amorphous In-Ga-Zn oxide (In:Ga:Zn = 3:2:1), In atom (bonded to 6 O at 2.11 to 2.29 Å), defect-free, quenched sample 3 by r2SCAN with semicore states (remark: such values missed their lab check, which had only other elements; a learned potential made the glass; the sign means little, as η is near 1) → ¹¹⁵In nuclear quadrupole coupling constant (C_Q) -151 MHz
a-InGaZnO (In:Ga:Zn = 1:4:1), O atom (bonded to 1 In and 2 Ga; 2.70 Å from the defect) at an O vacancy holding one H (charge +1; as H on metal; the missing O was bonded to 3 Ga and 1 Zn; nearest metals Ga at 1.8 Å, Ga at 2.0 Å, Ga at 2.4 Å, Zn at 2.6 Å and Ga at 3.6 Å) by r²SCAN (remark: not checked against measurements; a learned potential made the glass; without the cell's charged background, about 0.2 eV higher per unit of positive charge; with the core hole its sign may differ) → initial-state ΔBE(O 1s) vs. the O mean in the defect-free film 0.10 eV, O 1s BE shift (initial state only, same atom, defective minus pristine) 0.21 eV
Al(111) (clean surface), ordered monolayer of the phosphonic acid C12H11O3P (R-PO(OH)2 → RPO3H* + ½ H2, R = biphenyl-4-yl) by BEEF-vdW on rev-vdW-DF2 geometries (remark: not checked against measurements; a thicker slab binds a little more weakly; a small difference, which magnifies errors; at one density or more, a proton has passed between the heads, so the equation gives their average form) → differential reaction energy per molecule from 3.63 to 4.15 molecules/nm² (negative = favorable) -0.9 eV, differential reaction energy per molecule from 4.15 to 4.84 molecules/nm² (negative = favorable) -0.9 eV
scission of the hafnium–oxygen bond of Hf(OH)3-OTi(OH)3, a cluster model of doped or mixed HfO2, by HCl in water, 3 further explicit waters, etchant at 1 mol/L, its parts already together, an alternative to the lowest path found, a path on which the metal first binds the new group by ωB97M-V/SMD//B3LYP-D4 (remark: this method missed its lab check; the metal has fewer neighbors than in many solids, so may react far more easily than its film; the metal may hold too few waters; ωB97M-V's barriers on metals are below measured ones; forms with a further bridge, which can be much lower, were left out) → free energy of activation ΔG_act (25 °C, max. rise from reactants or any prior minimum) 65.4 kJ/mol